Simulation summary

According to r2SCAN, Ruddlesden–Popper TiEuKO4 [#129] has a magnetization M of 0.86 μB per atom.